{"compound": "silylated SiO₂ (α-cristobalite, (101) face) with 2.4 –OSi(CH₃)₃ and 2.4 residual OH per nm²", "system": "C atom (in C5H2F6O2; bonded to 2 C and O) of reacted hexafluoroacetylacetone (enol) (turned into C6H5F6O2 (with CH3 from the slab, on Si)), coverage = 0.61/nm2", "method": "HSE06 ΔSCF on r²SCAN+rVV10 geometries", "remark": "not checked against measurements; one of several forms of this termination; other products may be lower", "C 1s core-level shift vs. gas-phase hexafluoroacetylacetone (reference C bonded to O and 2 C, 1.23, 1.43 and 1.54 Å from its non-H neighbours) [eV]": -2.82}